Calculated properties

* WCo3 (I4/mmm, #139), (100) face, 5.3-Å-thick slab: PBEsol theoretical band gap 0.00 eV
* Hf4Ni2AsP (P-1): HISS theoretical band gap 0.00 eV
* NbVFe2 (P4/mmm, #123): PBEsol theoretical band gap 0.00 eV
* CsAuSe3 (C2/c, #15), (110) face, 11.0-Å-thick slab: HSE06 theoretical band gap 2.33 eV
* RhPoBr (C2/m, #12), two-dimensional crystal, 2 ML: HSE12 theoretical band gap 1.93 eV
* Ti2NbCN2 (I4mm, #107), (110) face, 6.4-Å-thick slab: PBEsol theoretical band gap 0.00 eV
* Zr4N3 (I4/mmm, #139): HSEsol theoretical band gap 0.00 eV
* Rh2Si (Pnma, #62), (100) face, 5.4-Å-thick slab: PBEsol theoretical band gap 0.00 eV
* HfNb2MoC4 (C2/m), (010) surface, 4.7 Å film: HSE12s theoretical band gap 0.00 eV
* Pb2PdCl6 (P21/c): r2SCAN theoretical band gap 1.63 eV
* Cs3H2F (Immm, #71), (001) face, 19.6-Å-thick slab: HSE06 theoretical band gap 2.94 eV
* Ca2Pd2Ge (C2/c), (010) surface, 11.2 Å film: HSE06 theoretical band gap 0.00 eV
* potassium metatantalate (KTaO3) (Pm-3m, #221): LDA theoretical band gap 2.00 eV; vs measured: band gap 3.5 eV (perovskite)
* MgYAl (P63/mmc, #194), (10-10) face, 4.4-Å-thick slab: HSEsol theoretical band gap 0.00 eV
* BaSr2CrF8 (P-1, #2), (110) face, 3.5-Å-thick slab: PBEsol+SOC theoretical band gap 1.95 eV
* W2RuPt (I4/mmm, #139), (100) face, 7.8-Å-thick slab: r²SCAN+SOC theoretical band gap 0.00 eV
* Hf4Co2Ni2SiGe7 (Cm, #8): HSE06 theoretical band gap 0.00 eV
* Ta2TiW3Mo10 (Pmmm, #47): HSE06 theoretical band gap 0.00 eV
* TiCoGe, (10-10) film, about 10 Å thick (on the ordered crystal's own axes), with Pd for the outermost Co: HSE06 theoretical band gap 0.00 eV
* Sc5CO5 (C2/m, #12), (100) face, 4.7-Å-thick slab: HSE06 theoretical band gap 0.00 eV
* Sr3Al2Sn2 (Immm), (100) surface, 8.9 Å film: rev-vdW-DF2 theoretical band gap 0.00 eV
* SnZrPtSTe4Se (Cm): r2SCAN theoretical band gap 0.25 eV
* BaCuGa2 (Cmcm, #63), (001) face, 3.5-Å-thick slab: EV93 theoretical band gap 0.00 eV
* Mo2S2SeTe (Pm), sheet, 3 layers: rVV10 (remark: doubtful: the gap is so narrow that the bands may be crossed or inverted) theoretical band gap 0.14 eV